{"compound": "Co(0001) (clean surface)", "system": "surface Co atom (bonded to 9 Co, and to 2 C and O of the adsorbate; 0.1 Å above the adsorbate-free surface's top heavy atom) beside intact adsorbed acetylacetone (enol), coverage 1.19 per nm²", "method": "RPBE ΔSCF on r2SCAN+rVV10 geometries", "remark": "its lab check passed, but had no case like this; about the mean of a spin-split line", "Co 2p3/2 relative binding energy (substrate line set to zero) [eV]": -0.13}
{"compound": "bare CoSi2(111), ending in a Si-Co-Si trilayer", "system": "surface Co atom (bonded to 7 Si, and to Cl of the adsorbate; 0.5 Å below the adsorbate-free surface's top heavy atom) beside reacted SiH2Cl2 (split into ClH2Si (on Co and Si) and Cl (on Co and Si)), coverage 0.91 per nm²", "method": "RPBE ΔSCF on r2SCAN+rVV10 geometries", "remark": "its lab check passed, but had no case like this; other products may be lower", "Co 2p3/2 relative binding energy (substrate line set to zero) [eV]": -0.30}